First-principles data

LAK on r²SCAN geometries predicts that InAs (F-43m) with B replacing 1.56% of the In atoms (2.8×10²⁰ cm⁻³) (ordered doping with neutral centers, lattice parameters constrained to undoped r2SCAN+rVV10 values, excluding spin-orbit coupling) (remark: not checked against measurements) has a number of free carriers per dopant in the host's bands of 0.00. HSE06 on r²SCAN+rVV10 geometries predicts that Te-doped 2H-WS₂ (P63/mmc, 6.25% of S sites substituted, 2.3×10²¹ cm⁻³) (ordered uncharged dopants in a bulk layered crystal, r2SCAN+rVV10-optimized lattice of the undoped material, spin-orbit effects ignored) (remark: not checked against measurements) has a number of free carriers per dopant in the host's bands of 0.00 and a calculated band gap of the undoped host of 1.576 eV. r2SCAN gives Mo-substituted Zn₂SnO₄ (P₄₁₂₂) (6.25% Sn-site substitution, [Mo] = 7.7×10²⁰ cm⁻³) (neutral dopants in a periodic supercell, undoped r2SCAN lattice parameters, without SOC) (remark: not checked against measurements; one dopant per cell can't show mixed charge states) a number of free carriers per dopant in the host's bands of 0.00. HSE06 on r²SCAN geometries predicts that C-substituted GaP (F-43m, Ga-site dopant fraction 6.25%, dopant concentration 1.5×10²¹ cm⁻³) (neutral dopants in a periodic supercell, undoped r2SCAN lattice parameters, without SOC) (remark: not checked against measurements; one dopant per cell can't show mixed charge states) has a number of free carriers per dopant in the host's bands of 0.00. LAK on r²SCAN geometries gives InAs (F-43m) with Y replacing 3.12% of the In atoms (5.6×10²⁰ cm⁻³) (ordered doping with neutral centers, lattice parameters constrained to undoped r2SCAN+rVV10 values, excluding spin-orbit coupling) (remark: not checked against measurements) a number of free carriers per dopant in the host's bands of 0.00. LAK on r²SCAN+rVV10 geometries gives Se-site-doped 2H-WSe₂ (P63/mmc) with an atomic ratio C/(Se + C) of 2.08% (6.7×10²⁰ cm⁻³) (ordered uncharged dopants in a bulk layered crystal, r2SCAN+rVV10-optimized lattice of the undoped material, spin-orbit effects ignored) (remark: not checked against measurements; one dopant per cell can't show mixed charge states) a number of free carriers per dopant in the host's bands of 0.00.